Computed values

V2MoO8 (Cmm2), neutral O vacancy, site 4e at 0 0.19 0.61, O-rich | r²SCAN+rVV10 (remark: Another defect let the crystal relax to a form that is 2 meV per atom lower, so the crystal is unstable at 0 K, and these numbers are for the undistorted form) | formation energy before geometry optimization: 3.48 eV